Computed values

| compound | symmetry | case | theory | result |
|---|---|---|---|---|
| intermetallic Pd2AgZn | P4/mmm | - | WC | electronic density of states near the Fermi level (within about 0.4 eV) 0.263 states/eV per atom |
| CaMgNi2In4 | Amm2 | - | r2SCAN | electronic density of states near the Fermi level (within about 0.4 eV) 0.411 states/eV per atom |
| LN-type O3TiZn | - | nickel on the titanium site, on 1 of 8 sublattice sites | r²SCAN+rVV10 | ΔE_sub 8.09 eV |
| intermetallic MgSc6Cu5 | Cmmm | neutral scandium vacancy (next to 6 Cu, 2 Mg and 6 Sc), vs. pure elements, 36 atoms/cell | PET-OMAD-S (machine-learned potential) | defect formation enthalpy ΔH_f 0.55 eV |